Simulation summary

1. HfCuGaAl (Pmmm): HSE06 hybrid DFT electronic density of states near the Fermi level (within about 0.2 eV) 0.232 states/eV per atom, average Fermi velocity 8.832 10⁵ m/s